Formula  System  Method  Remark  W-W bond length (min) [Å]  Maximum W–W bond length [Å]  Substrate–adsorbate bond distance d(W–Si) [Å]
bare W(110)  surface W atom (bonded to 10 W, and to Si of the adsorbate; 0.1 Å above the adsorbate-free surface's top heavy atom) beside the adsorbed product of the step SiH2Cl2 → SiH2Cl* + Cl*, coverage 0.88 per nm²  r2SCAN+rVV10  the product may have lower forms  2.72  3.18  2.64